When hydrogen at the sulfur position in wurtzite CdS [P6₃mc] (optimal growth conditions for doping, H at -0.71 eV and S at -1.57 eV on a chemical-potential scale where the pure elements are 0) is calculated with r2SCAN+rVV10 with HSE06 band edges (remark: not checked against measurements), the formation energy with Fermi level at valence band top (charge +1) is 0.49 eV, the formation energy with Fermi level at valence band top (charge -1) is 4.51 eV and the formation energy with Fermi level in mid gap is 1.61 eV.
We ran optB88-vdW//rev-vdW-DF2 on decomposition of adsorbed CH₃CH to adsorbed CH₃ and adsorbed CH on Ni/Si-terminated NiSi(111) (remark: the same calculation in rev-vdW-DF2 missed its lab check) and found that its activation barrier from the adsorbed reactant is 1.99 eV.